* CoAuO2 (R-3m), temperature: 300, mass of: Au, mass: 107.9: Boltzmann equation in r2SCAN+U, with Au's mass set to 107.9 fraction of κL due to wave-like tunneling at 300 K from the r2SCAN+U Boltzmann transport equation with one element's atomic mass altered 0.09 %, 4ph share of the total scattering rate of heat-carrying phonons at 300 K (r2SCAN+U phonon BTE, mass substitution on one element) 9.2 %, κ-weighted median phonon MFP at 300 K with mass substitution on one element (Boltzmann transport, r2SCAN with Hubbard U) 93.6 nm, a-axis phonon thermal conductivity κph at T = 300 K (Boltzmann transport, r2SCAN with Hubbard U, one element's mass artificially changed) 88.75 W/m·K, r2SCAN+U phonon thermal conductivity in the b direction at 300 K from the Boltzmann transport equation with one element's atomic mass changed 88.75 W/m·K, r²SCAN+U Boltzmann transport lattice thermal conductivity κ_lat along c at 300 K with one element assigned a different mass 59.17 W/m·K
* Pt2TiO6 (P42/mnm), temperature: 300, mass of: Pt, mass: 54.9: Boltzmann equation in r2SCAN+U, with Pt's mass set to 54.9 fraction of κL due to wave-like tunneling at 300 K from the r2SCAN+U Boltzmann transport equation with one element's atomic mass altered 1.65 %, 4ph share of the total scattering rate of heat-carrying phonons at 300 K (r2SCAN+U phonon BTE, mass substitution on one element) 7.2 %, κ-weighted median phonon MFP at 300 K with mass substitution on one element (Boltzmann transport, r2SCAN with Hubbard U) 68.3 nm, a-axis phonon thermal conductivity κph at T = 300 K (Boltzmann transport, r2SCAN with Hubbard U, one element's mass artificially changed) 28.80 W/m·K, r2SCAN+U phonon thermal conductivity in the b direction at 300 K from the Boltzmann transport equation with one element's atomic mass changed 28.80 W/m·K, r²SCAN+U Boltzmann transport lattice thermal conductivity κ_lat along c at 300 K with one element assigned a different mass 38.23 W/m·K